[AM05] TiAl3-type TaGa3: D(E) averaged from about 0.2 eV below to about 0.2 eV above EF = 0.217 states/eV per atom